Calculated properties

Q: What does r2SCAN+rVV10 give for triclinic C9H11ClN2O (P-1)?
A: The band-gap shift per unit pressure is -130 meV/GPa, the calculated change in band gap per unit volumetric strain is 1.67 eV, the calculated aV (lowest direct gap) is 1.60 eV and the bulk modulus under hydrostatic loading is 12.8 GPa.